DFT-r2SCAN predicts that Cd4MgS3Te2 (I-4m2) has an electron band mass of 0.16 m0.
MACE-MPA-0 (machine-learned potential) gives GaTlCdSe2Te2 (C2) an E_form of -0.39 eV atom⁻¹.
DFT-r2SCAN gives K2CsAsO4 (I-42m) a static dielectric constant of 10.6.
HSE06+D3(BJ) predicts that InGaSSe (P3m1) has a calculated bandgap of 1.40 eV.